Computed values

At the r2SCAN level, Zr₆Ga₂C (space group P2₁/c) shows a bulk modulus of 107 GPa. At the HSE06 level, Na₂TlInO₄ (space group P2/m) shows a calculated band gap of 2.41 eV. According to r2SCAN+rVV10, C12H2AgBr2N4 (space group P-1) has a mean Bader basin volume (Ag) of 18.8 Å³, a mean Bader basin volume (C) of 9.4 Å³, a mean Bader basin volume (N) of 18.7 Å³, a mean Bader basin volume (H) of 5.4 Å³ and a mean Bader basin volume (Br) of 30.2 Å³. According to r2SCAN, ScRuGa (space group P-62m) has a reflectance (450 nm) of 51 %, a reflectance (550 nm) of 50 %, a reflectance (633 nm) of 52 % and a reflectance (650 nm) of 51 %. According to r2SCAN, Hf₃NiAu₂Al₃ (space group P-62m) has a formation energy of -0.67 eV per atom. According to r2SCAN, Y₂WC₂ (space group P4₂/mnm) has a field gradient Vzz (Y) of -13.2 ×10²¹ V/m², a field gradient's asymmetry (Y) of 0.00, a field gradient Vzz (W) of -23.2 ×10²¹ V/m² and a field gradient's asymmetry (W) of 0.08. According to r2SCAN+rVV10 shifted to the HSE06 gap, Cs₂TaBr₄F₂ (space group C2/m) has a calculated onset above band gap of 0.25 eV, an onset of direct absorption at 10 per μm of 2.83 eV, a direct absorption at 589 nm of 0.00 per μm and an efficiency of an ideal solar cell 0.5 μm thick by direct absorption of 2.9 %. According to r2SCAN, NbFe₂Ni₈ (space group C2/m) has a states at the Fermi level per eV per atom of its element (Nb 4d) of 0.80, a states at the Fermi level per eV per atom of its element (Fe 3d) of 0.57 and a states at the Fermi level per eV per atom of its element (Ni 3d) of 0.74. According to r2SCAN, PtZnGa (space group P4/nmm) has a unscreened plasma energy of free electrons of 7.85 eV, a least unscreened plasma energy over polarisations of 7.45 eV, a lowest plasmon of 14.69 eV, a plasmonic quality −ε1/ε2 at 633 nm of 2.1, a sunlight absorbed by an opaque piece of 21 % and a daylight through a 10 nm film of 36 %. At the r2SCAN level, Sr₂PuNbO₆ (space group C2/m) shows a volume of 14.7 Å³ per atom. According to r2SCAN+rVV10, V₂Se (space group P4/nmm) (remark: metallic, and in good metals electrons carry most of the heat) has a bulk over shear modulus of 1.63, a longitudinal sound speed of 4.68 km/s, a transverse sound speed of 2.72 km/s, a mean sound speed of 3.02 km/s, a Debye temperature of 358 K and a minimum lattice thermal conductivity of 0.89 W/(m K). According to r2SCAN+rVV10, Ba₂Ag₄Sb₃As (space group P-4m2) has a shear modulus of 19.8 GPa, a Young's modulus of 53.5 GPa, a Poisson ratio of 0.35, a density of 7.35 g/cm³, a hydrostatic bulk modulus of 61.3 GPa and a universal anisotropy index of 0.54. At the r2SCAN+rVV10 level, Y₄Bi₂AsSe (space group P2/m) shows a nearest neighbours (Y–As) of 2.92 Å, a nearest neighbours (Y–Se) of 2.97 Å and a nearest neighbours (Y–Bi) of 3.07 Å. At the HSE06 level, S₄I₂O₁₅ (space group P1) shows a calculated least direct gap of 3.87 eV, a calculated band gap with spin-orbit coupling of 3.75 eV and a calculated least direct gap with spin-orbit coupling of 3.89 eV. According to r2SCAN, HfZrON2 (space group I4mm) has an electron density of states mass of 1.1 m_e, an effective density of conduction states at 300 K of 3e+19 per cm³, a distance to the next conduction band of 0.96 eV, a hole mass of 0.68 m_e, a hole density of states mass of 5.4 m_e and an effective density of valence states at 300 K of 3.2e+20 per cm³. At the r2SCAN+U level, Rb2NpI5Cl (space group I4mm) shows a largest spin moment within a sphere of 2.97 μB. According to r2SCAN+U, KAgPuBr₆ (space group P-31c) has a band centre from the valence band top (filled shells, Pu 5f) of -2.41 eV, an electrons per atom (filled shells, Br 4p) of 5.4 and a band centre from the valence band top (filled shells, Br 4p) of -1.97 eV. At the r2SCAN+rVV10 level, Er7C2NI12 (space group P-1) shows an electrons per atom (filled shells, I 5p) of 5.3 and a band centre from the valence band top (filled shells, I 5p) of -2.67 eV. According to r2SCAN, CrPd₁₄Cu (space group P4/mmm) has a volume of 14.7 Å³ per atom. At the r2SCAN level, ZnIn₂Ga (space group P4/mmm) shows a nearest neighbours (Zn–In) of 3.01 Å and a nearest neighbours (In–Ga) of 3.13 Å. At the r2SCAN level, CaLa₂Sc (space group P4/mmm) shows a states at the Fermi level per eV per atom of its element (Ca 3d) of 0.59, a states at the Fermi level per eV per atom of its element (La 5d) of 1.19, a states at the Fermi level per eV per atom of its element (La 4f) of 0.11 and a states at the Fermi level per eV per atom of its element (Sc 3d) of 0.96. At the r2SCAN level, Hf₅TaN₆ (space group C2/m) shows an elastic constant (C46) of 65.0 GPa. At the r2SCAN level, Ag2Au6Sn (space group C2/m) shows an electrons per atom (filled shells, Ag 4d) of 9.9, a band centre from the Fermi level (filled shells, Ag 4d) of -4.55 eV, an electrons per atom (filled shells, Au 5d) of 9.8, a band centre from the Fermi level (filled shells, Au 5d) of -4.45 eV, an electrons per atom (filled shells, Sn 5s) of 1.7 and a band centre from the Fermi level (filled shells, Sn 5s) of -7.46 eV. According to r2SCAN, LuCuSn (space group P63/mmc) has a colour CIELAB (L*) of 78, a colour CIELAB (a*) of 6, a colour CIELAB (b*) of 18 and a colour CIELAB (C*) of 19. According to r2SCAN, Hf8Al (space group I4/mmm) has an interband ε2 (3 eV) of 12 and an interband ε2 (5 eV) of 9.5. At the r2SCAN level, Na6Mg(SO4)4 (space group P21/c) shows a mean electron effective mass of 0.54 electron masses. At the r2SCAN shifted to the HSE06 gap level, MgHgF₆ (space group R-3) shows a refractive index at 589 nm (across c) of 2.13 and a refractive index at 589 nm (along c) of 2.19. According to r2SCAN, Hf₂NiSn (space group P2₁/m) has a colour CIELAB (L*) of 70, a colour CIELAB (a*) of 5, a colour CIELAB (b*) of 1 and a colour CIELAB (C*) of 5. At the r2SCAN level, the 121Sb Mössbauer spectrum of Ba2SbO5 (space group Pnma) shows an isomer shift against InSb (Sb) of 7.81 mm/s, a quadrupole coupling (Sb) of 5.61 mm/s, a field gradient Vzz (Sb) of -12.8 ×10²¹ V/m² and a field gradient's asymmetry (Sb) of 0.22. According to r2SCAN+rVV10, SmErIn₂Se₄ (space group P2/m) has a mean electron effective mass of 0.69 electron masses. At the r2SCAN level, La₂AuSi (space group P2₁/m) shows a formation energy of -0.80 eV per atom. According to r2SCAN+U shifted to the HSE06 gap, K2Na4Fe2O5 (space group P42/mnm) has an onset of direct absorption at 1 per μm of 3.29 eV, a calculated onset above band gap of 0.31 eV, an onset of direct absorption at 10 per μm of 4.01 eV, a direct absorption at 589 nm of 0.00 per μm and an efficiency of an ideal solar cell 0.5 μm thick by direct absorption of 2.3 %.